Calculated properties

Task: estimate the optB88-vdW//r²SCAN+rVV10 result for the reaction [C5H7O2]* + HfCl4 → Cl* + [C5H7O2]HfCl3* at a full inhibitor layer of acetylacetone (enol) (bound by Hacac → C5H7O2* + ½ H2; 2.7 per nm²) on pristine W(110) (in-plane cell area 1.48 nm²) (remark: not checked against measurements).
Answer: energy of the adsorbed products relative to the separated reactants -0.04 eV

Task: estimate the RPBE result for cubic GaAuLi2 in F-43m (remark: not checked against measurements).
Answer: G/A (ballistic) across (001) 0.803 ×10¹⁵ S/m², G/A (ballistic) across (110) 0.780 ×10¹⁵ S/m², G/A (ballistic) across (111) 0.796 ×10¹⁵ S/m² and mean ballistic G/A, averaged over all planes 0.792 ×10¹⁵ S/m²

Task: estimate the r²SCAN+rVV10//rev-vdW-DF2 result for HMe-amd adsorbed on Al-terminated RuAl(100) (HMe-amd: N,N'-dimethylacetamidine) (remark: the same calculation in rev-vdW-DF2 missed its lab check).
Answer: adsorption energy (negative values indicate binding) -1.92 eV and energy of formation from CH4(g), NH3(g) and H2(g) 3.22 eV

Task: estimate the ωB97M-V/C-PCM//B3LYP-D4 result for OH⁻ attack with Si–N bond breaking at the Si(NH2)2-NH site of a Si(NH2)2NH(SiH2NH)2 ring cluster representing silicon nitride in aqueous medium (with 3 extra explicit water molecules and 1 M etchant, via an associative route) (remark: this method missed its lab check).
Answer: Gibbs free energy of the reactant complex relative to the separated reactants at 25 °C 35.9 kJ/mol, free energy of the Si–O bond-forming transition state TS1 relative to the isolated reactants at 25 °C 63.1 kJ/mol, ΔG for forming the first intermediate, an adduct, from the separate reactants at 25 °C 38.1 kJ/mol, ΔG(separated reactants → TS2) at 25 °C (H transfer) 53.2 kJ/mol, relative Gibbs energy of the adduct INT2 (25 °C, separated reactants as zero) 20.6 kJ/mol and relative Gibbs energy of intermediate 3 (adduct, 25 °C, separated reactants = 0) 82.2 kJ/mol